When the reaction CoCp(CO)2 → Co(C5H5)(CO)* + CO* (dissociative adsorption) on uncovered TiN(100) surface (1.16 nm² cell) is calculated with r2SCAN+rVV10, the TS bond length of the Co–C bond that is cleaved is 2.75 angstrom and the lower bound on the imaginary vibrational wavenumber of the transition state is 75 cm-1. When the reaction CoCp(CO)2 → Co(C5H5)(CO)* + CO* (dissociative adsorption) on clean Ni(111) (0.83 nm² cell) is calculated with r2SCAN+rVV10, the TS bond length of the Co–C bond that is cleaved is 2.15 angstrom and the lower bound on the imaginary vibrational wavenumber of the transition state is 64 cm-1.